Boltzmann equation in r2SCAN+U predicts that CaCoTi(AsO4)3 (R3c) has a share of the lattice thermal conductivity that is tunnelling between modes at 300 K by the Boltzmann equation in r2SCAN+U of 55.01 % and a mean width of the phonons, as a share of their frequency, at 300 K by the Boltzmann equation in r2SCAN+U of 6.16 %. r2SCAN meta-GGA gives the lithium sulfide Li2S2 (P4_2/mnm, No. 136) a bulk modulus of 33 GPa. r2SCANh predicts that BeCdSi2As4 (I-4) has a computed band gap of 1.93 eV. r2SCAN meta-GGA gives pyrochlore Y2Pt2O7 a volume of 12.0 Å³/atom.